Simulation summary

* rhombohedral Cd5Se3Te2 [R3m], +1.5% uniaxial strain along [0001]: DFT (PBEsol) lowest optical phonon at the zone centre (negative if imaginary) 21.19 cm⁻¹